First-principles data

CsHgIn6 (P4/mmm) was studied in Meep, on r2SCAN, where its wire-grid polarisation extinction ratio for 365 nm light equals 26.4 dB and its WGP transmission T (λ = 365 nm) equals 70 %.